Computed values

diffusion of the Si self-interstitial along the (011) twin boundary in MnP-type NiSi | PBEsol (remark: not checked against measurements; the defect's lowest form includes an antisite, and might come apart) | defect segregation energy, E_seg, from the NiSi bulk to the boundary (negative for attraction): -0.49 eV